formula  symmetry  theory  minimum vanadium–oxygen bond distance d_min [angstrom]  minimum strontium–oxygen bond distance d_min [angstrom]
SrVO3  I4/mcm  r2SCAN+U  1.85  2.70